We ran DFT-PBEsol on Ge_{B} in GaBaBO3H2 (space group P6_3/m, #176) (x_Ge = 25%) and found that its calculated largest energy gap near the Fermi level is 1.484 eV and its calculated occupied-unoccupied gap is 0.309 eV. When Ag10SbPS8 (space group Cm) is calculated with DFT-r2SCAN, the unit-cell edge length a is 12.21 Å, the b is 7.663 Å and the unit-cell parameter c is 8.891 Å.